Simulation summary

We ran a learned potential, which relaxed it where DFT didn't on Cs4Au5 (P-3m1) and found that its V (MLIP-relaxed) is 41.76 Å3/atom, its formation energy after relaxation with a machine-learned potential only is -0.113 eV/atom and its energy above the convex hull after relaxation with a machine-learned potential alone is 77 meV per atom.
We ran a learned potential, which relaxed it where DFT didn't on BaMgPdH5 (Amm2) and found that its V (MLIP-relaxed) is 11.49 Å3/atom, its formation energy after relaxation with a machine-learned potential only is -0.337 eV/atom and its energy above the convex hull after relaxation with a machine-learned potential alone is 120 meV per atom.
We ran a learned potential, which relaxed it where DFT didn't on LiAgAl2 (P4/mmm) and found that its V (MLIP-relaxed) is 15.78 Å3/atom, its formation energy after relaxation with a machine-learned potential only is -0.106 eV/atom and its energy above the convex hull after relaxation with a machine-learned potential alone is 49 meV per atom.
When TiCrP2 (P-6m2) is calculated with a learned potential, which relaxed it where DFT didn't, the V (MLIP-relaxed) is 13.65 Å3/atom, the formation energy after relaxation with a machine-learned potential only is -0.748 eV/atom and the energy above the convex hull after relaxation with a machine-learned potential alone is 127 meV per atom.
We ran the learned potential PET-MAD, at its own relaxed structure and not DFT's on TeCl3F3 (R3m) and found that its V (MLIP-relaxed) is 25.22 Å3/atom, its formation energy after relaxation with a machine-learned potential only is -1.313 eV/atom and its energy above the convex hull after relaxation with a machine-learned potential alone is 33 meV per atom.
We ran a learned potential, which relaxed it where DFT didn't on Ti3Mo3Sn2B (P-62m) and found that its V (MLIP-relaxed) is 16.00 Å3/atom, its formation energy after relaxation with a machine-learned potential only is -0.361 eV/atom and its energy above the convex hull after relaxation with a machine-learned potential alone is 38 meV per atom.
We ran a learned potential, which relaxed it where DFT didn't on La2RhCd4Sb2O2 (I4/mmm) and found that its V (MLIP-relaxed) is 21.88 Å3/atom, its formation energy after relaxation with a machine-learned potential only is -1.330 eV/atom and its energy above the convex hull after relaxation with a machine-learned potential alone is 149 meV per atom.
When YPb2 (I4/mmm) is calculated with a learned potential, which relaxed it where DFT didn't, the V (MLIP-relaxed) is 27.52 Å3/atom, the formation energy after relaxation with a machine-learned potential only is -0.319 eV/atom and the energy above the convex hull after relaxation with a machine-learned potential alone is 189 meV per atom.
When ScBeC (P-6m2) is calculated with a learned potential, which relaxed it where DFT didn't, the V (MLIP-relaxed) is 10.06 Å3/atom, the formation energy after relaxation with a machine-learned potential only is -0.577 eV/atom and the energy above the convex hull after relaxation with a machine-learned potential alone is -62 meV per atom.
When NaBa2TcH6 (R3m) is calculated with a learned potential, which relaxed it where DFT didn't, the V (MLIP-relaxed) is 15.56 Å3/atom, the formation energy after relaxation with a machine-learned potential only is -0.309 eV/atom and the energy above the convex hull after relaxation with a machine-learned potential alone is 150 meV per atom.
We ran a learned potential, which relaxed it where DFT didn't on CaLa2Si2Te2 (R-3m) and found that its V (MLIP-relaxed) is 27.34 Å3/atom, its formation energy after relaxation with a machine-learned potential only is -1.367 eV/atom and its energy above the convex hull after relaxation with a machine-learned potential alone is 16 meV per atom.
We ran a learned potential, which relaxed it where DFT didn't on MgGa4Sb5 (R3m) and found that its V (MLIP-relaxed) is 29.13 Å3/atom, its formation energy after relaxation with a machine-learned potential only is -0.184 eV/atom and its energy above the convex hull after relaxation with a machine-learned potential alone is 74 meV per atom.
When LaY2Pd (R-3m) is calculated with a learned potential, which relaxed it where DFT didn't, the V (MLIP-relaxed) is 29.97 Å3/atom, the formation energy after relaxation with a machine-learned potential only is -0.311 eV/atom and the energy above the convex hull after relaxation with a machine-learned potential alone is 168 meV per atom.
When Zr4PN3 (R-3m) is calculated with a learned potential, which relaxed it where DFT didn't, the V (MLIP-relaxed) is 13.29 Å3/atom, the formation energy after relaxation with a machine-learned potential only is -1.698 eV/atom and the energy above the convex hull after relaxation with a machine-learned potential alone is 116 meV per atom.
When AuTaSbTe4 (Cmcm) is calculated with a learned potential, which relaxed it where DFT didn't, the V (MLIP-relaxed) is 28.39 Å3/atom, the formation energy after relaxation with a machine-learned potential only is -0.159 eV/atom and the energy above the convex hull after relaxation with a machine-learned potential alone is 102 meV per atom.
When LiTi2Sb (Fm-3m) is calculated with a learned potential, which relaxed it where DFT didn't, the V (MLIP-relaxed) is 17.03 Å3/atom, the formation energy after relaxation with a machine-learned potential only is -0.176 eV/atom and the energy above the convex hull after relaxation with a machine-learned potential alone is 343 meV per atom.
We ran a learned potential, which relaxed it where DFT didn't on OsSi2Te2 (P21/c) and found that its V (MLIP-relaxed) is 20.68 Å3/atom, its formation energy after relaxation with a machine-learned potential only is 0.079 eV/atom and its energy above the convex hull after relaxation with a machine-learned potential alone is 325 meV per atom.
We ran a learned potential, which relaxed it where DFT didn't on YSc2S3 (P63/mmc) and found that its V (MLIP-relaxed) is 18.46 Å3/atom, its formation energy after relaxation with a machine-learned potential only is -2.135 eV/atom and its energy above the convex hull after relaxation with a machine-learned potential alone is 25 meV per atom.
When LiNb3AsSe3 (P21/m) is calculated with a learned potential, which relaxed it where DFT didn't, the V (MLIP-relaxed) is 18.82 Å3/atom, the formation energy after relaxation with a machine-learned potential only is -0.957 eV/atom and the energy above the convex hull after relaxation with a machine-learned potential alone is 113 meV per atom.
We ran a learned potential, which relaxed it where DFT didn't on MoTc5CoGe (Pmm2) and found that its V (MLIP-relaxed) is 13.82 Å3/atom, its formation energy after relaxation with a machine-learned potential only is 0.006 eV/atom and its energy above the convex hull after relaxation with a machine-learned potential alone is 81 meV per atom.
We ran a learned potential, which relaxed it where DFT didn't on Rb3PtHg (R3c) and found that its V (MLIP-relaxed) is 40.17 Å3/atom, its formation energy after relaxation with a machine-learned potential only is 0.025 eV/atom and its energy above the convex hull after relaxation with a machine-learned potential alone is 135 meV per atom.
We ran a learned potential, which relaxed it where DFT didn't on Nb3Co3Ge2B (P-62m) and found that its V (MLIP-relaxed) is 13.04 Å3/atom, its formation energy after relaxation with a machine-learned potential only is -0.402 eV/atom and its energy above the convex hull after relaxation with a machine-learned potential alone is 125 meV per atom.
We ran a learned potential, which relaxed it where DFT didn't on BiBF6 (P1) and found that its V (MLIP-relaxed) is 13.81 Å3/atom, its formation energy after relaxation with a machine-learned potential only is -2.710 eV/atom and its energy above the convex hull after relaxation with a machine-learned potential alone is 9 meV per atom.
We ran the learned potential PET-MAD, at its own relaxed structure and not DFT's on Zr4PdSb (P4/nbm) and found that its V (MLIP-relaxed) is 21.82 Å3/atom, its formation energy after relaxation with a machine-learned potential only is -0.606 eV/atom and its energy above the convex hull after relaxation with a machine-learned potential alone is 23 meV per atom.